DFT results

crystal, space group, theory, R at λ = 450 nm [%], R at λ = 550 nm [%], R at λ = 633 nm [%], R at λ = 650 nm [%]
orthorhombic Y6Cu2Al, Immm, r²SCAN, 49, 51, 57, 58
tetragonal CaCo2SiP, I4mm, r²SCAN, 36, 39, 43, 45